We ran HSE06 hybrid DFT on InAgSbSe4 [Imma] and found that its calculated band gap including spin-orbit coupling is 0.00 eV.